Simulation summary

## TiOF₂ (titanium oxyfluoride) (P4/mmm, no. 123), at 3 GPa
GW (G0W0@LDA) results
calculated Eg^dir: 4.368 eV